Mo4P3As5 in Cm, Ge substituting for As (site 3 of 5), 1 in 15
functional: GGA-PBEsol
average DOS within approximately ±0.4 eV of the Fermi level: 0.328 states/eV per atom

HfZrSbAs in P-3m1, Zn substituting for As (next to 6 Zr), 1 in 8
functional: r2SCAN+SOC
average DOS within approximately ±0.4 eV of the Fermi level: 0.395 states/eV per atom

Pt5AgSi in P4/mmm, As_Si defect, 1 in 4
functional: r2SCAN+SOC
average DOS within approximately ±0.4 eV of the Fermi level: 0.676 states/eV per atom

SrAuSi in P63/mmc, V_Au× defect, 24-atom cell
functional: r²SCAN
average DOS within approximately ±0.4 eV of the Fermi level: 0.592 states/eV per atom

RuCu3Al8 in Pm-3m, Li_Cu defect, 1 in 6
functional: BEEF-vdW
average DOS within approximately ±0.4 eV of the Fermi level: 0.428 states/eV per atom

TiNi4 in I4/m
functional: r2SCAN+rVV10
average DOS within approximately ±0.4 eV of the Fermi level: 1.192 states/eV per atom

Ti10CuSb5 in C2, Zr_Ti defect (6-fold site), 1 in 20
functional: GGA-PBEsol
average DOS within approximately ±0.4 eV of the Fermi level: 0.953 states/eV per atom

Ba2CaAu3Sn4 in P-4m2, neutral Ca-on-Ba antisite, 30-atom cell
functional: HSEsol
average DOS within approximately ±0.4 eV of the Fermi level: 0.409 states/eV per atom

Ta2CrB6 in P6/mmm
functional: BEEF-vdW
average DOS within approximately ±0.4 eV of the Fermi level: 0.336 states/eV per atom
DOS spin polarization near E_F: 21.91 %
maximum site-projected spin moment: 2.224 μB

HfCrAlC in P-6m2
functional: mBEEF
average DOS within approximately ±0.4 eV of the Fermi level: 0.349 states/eV per atom
DOS spin polarization near E_F: 7.20 %
maximum site-projected spin moment: 2.235 μB

NbWSe2Te2 in Cm, Bi substituting for Se (site 1 of 4), 25% Bi
functional: r²SCAN
remark: doubtful: the average over energy may be far from the value at the Fermi level itself, and can even change the other way
average DOS within approximately ±0.4 eV of the Fermi level: 0.579 states/eV per atom

Ni5Cu3In4 in P3m1, Au_Cu defect (next to 5 In and 9 Ni), 1 in 9
functional: GGA-PBEsol
average DOS within approximately ±0.4 eV of the Fermi level: 0.567 states/eV per atom

Fe4Pt3Ni5 in Amm2
functional: r²SCAN
average DOS within approximately ±0.4 eV of the Fermi level: 0.706 states/eV per atom
DOS spin polarization near E_F: -63.14 %
maximum site-projected spin moment: 3.304 μB

Hf2Ni2Si3 in P21/m
functional: vdW-DF2
average DOS within approximately ±0.4 eV of the Fermi level: 0.415 states/eV per atom

TiCoSi in P4/nmm, V_Co× defect, 24-atom cell
functional: r²SCAN
average DOS within approximately ±0.4 eV of the Fermi level: 0.673 states/eV per atom

NbMoSe3Te in P-3m1, Sb_Te defect, 1 in 6
functional: r2SCAN+rVV10
average DOS within approximately ±0.4 eV of the Fermi level: 0.446 states/eV per atom